Simulation summary

[r²SCAN+rVV10 on rescaled rev-vdW-DF2 geometries] sulfur replacing one tantalum atom 0.6 Å below the nitrogen-terminated (10-11) face of ε-phase TaN, relaxed S position: off-site (remark: the same calculation in rev-vdW-DF2 missed its lab check on pure metals; metastable, as the impurity lies over 1 eV lower away from the site; reference state: metastable, as a structure with a displaced host atom lies over 1 eV lower): E_seg (vs. equivalent site 3.7 Å deep, negative when this site is preferred) = -6.50 eV